Calculated properties

amorphous In-Ga-Zn oxide (In:Ga:Zn = 3:2:1), In atom (bonded to 5 O; 3.62 Å from the defect) at an O vacancy (charge 0; the missing O was bonded to 1 In, 1 Ga and 1 Zn; nearest metals Zn at 1.5 Å, Ga at 1.7 Å, In at 2.5 Å, In at 3.1 Å and Ga at 3.4 Å) by HSE06 on r2SCAN geometries (remark: such values missed their lab check, which had only other elements; a learned potential made the glass) => ¹¹⁵In NQCC (C_Q) 205 MHz